Calculated properties

gaseous Hf(CH2tBu)Cl3 (name: trichloro(neopentyl)hafnium) was studied in ωB97M-V//ωB97X-D3(BJ), where its Hf 5d AO contribution to the excess-electron MO (optimized anion) equals 64 %, its Hf 6s AO contribution to the excess-electron MO (optimized anion) equals 18 %, its Cl 3p AO contribution to the excess-electron MO (optimized anion) equals 7 %, its proportion of the added electron's orbital lying outside the occupied shells of the free atoms at the optimized anion geometry equals 8 % and its root-mean-square (RMS) radius of the orbital occupied by the extra electron in the geometry-optimized anion equals 1.8 angstrom.
gaseous HfCp2H (name: bis(cyclopentadienyl)hydridohafnium) was studied in ωB97M-V//ωB97X-D3(BJ) (remark: a ground state's spin is unsure; more diffuse functions might bind the anion more), where its Hf 5d AO contribution to the excess-electron MO (optimized anion) equals 62 %, its C 2p AO contribution to the excess-electron MO (optimized anion) equals 32 %, its proportion of the added electron's orbital lying outside the occupied shells of the free atoms at the optimized anion geometry equals 6 % and its root-mean-square (RMS) radius of the orbital occupied by the extra electron in the geometry-optimized anion equals 2.2 angstrom.
gaseous HfCl4(OH2) (name: aquatetrachlorohafnium) was studied in ωB97M-V//ωB97X-D3(BJ), where its Hf 5d AO contribution to the excess-electron MO (optimized anion) equals 63 %, its Hf 6s AO contribution to the excess-electron MO (optimized anion) equals 14 %, its Cl 3p AO contribution to the excess-electron MO (optimized anion) equals 9 %, its proportion of the added electron's orbital lying outside the occupied shells of the free atoms at the optimized anion geometry equals 12 % and its root-mean-square (RMS) radius of the orbital occupied by the extra electron in the geometry-optimized anion equals 1.8 angstrom.
Within ωB97M-V//ωB97X-D3(BJ), gaseous HfCl4(PH3) (name: tetrachloro(phosphine)hafnium) is found to have a Hf 5d AO contribution to the excess-electron MO (optimized anion) of 54 %, a Cl 3p AO contribution to the excess-electron MO (optimized anion) of 12 %, a H 1s AO contribution to the excess-electron MO (optimized anion) of 9 %, a Hf 6s AO contribution to the excess-electron MO (optimized anion) of 6 %, a P 3p AO contribution to the excess-electron MO (optimized anion) of 5 % and a proportion of the added electron's orbital lying outside the occupied shells of the free atoms at the optimized anion geometry of 14 %.